Calculated properties

- TaMo₂ (Fd3̄m, #227): TPSS N(E) within ~0.2 eV of EF 1.041 states/eV per atom
- CuHg₂GaSe₄ (I4̄, #82), +2.25% shear strain between [110] and [001]: HISS+SOC calculated lowest direct bandgap 0.829 eV, total energy per atom referenced to zero strain 1.458 meV/atom, shearing stress (τ) 0.834 GPa
- La₃AlO (Pm3̄m, #221), +1.12% shear strain between [110] and [001]: LAK N(E) within ~0.2 eV of EF 0.586 states/eV per atom, total energy per atom referenced to zero strain 0.376 meV/atom, shearing stress (τ) 0.416 GPa
- SrLu₂S₄ (Fd3̄m, #227): SOGGA CBM effective mass 0.47 mₑ
- Mn₃Mo (Immm, #71): optB86b-vdW N(E) within ~0.2 eV of EF 1.328 states/eV per atom, mean Fermi velocity ⟨vF⟩ 2.536 10⁵ m/s, spin polarisation near the Fermi level 43.62 %, largest atomic spin magnetic moment 1.523 μB
- CdCN2 (R-3m): HSE06 calculated bandgap energy 3.44 eV
- Ba₂InPO₆ (Fm3̄m, #225), +0.75% biaxial strain in the (001) plane: LDA calculated lowest direct bandgap 0.405 eV
- InBiTe₂ (C2/m, #12): HSE06 (remark: doubtful: the gap is so narrow that the bands may be inverted) CBM effective mass 0.07 mₑ
- Pd₇Au (Fm3̄m, #225): HISS+SOC V/N 15.2 Å3/atom
- VNiSi (Imma, #74), on the lattice of NbNiSi: r²SCAN calculated bandgap energy 0.00 eV
- W2IrPt (P4/mmm): PBEsol (remark: without LO-TO splitting) maximum zone-center phonon frequency (no LO-TO splitting) 194 cm⁻¹
- SrCa2Ga4 (Immm), +3.6% biaxial strain in the (001) plane: HSE06 V/N 28.2 Å3/atom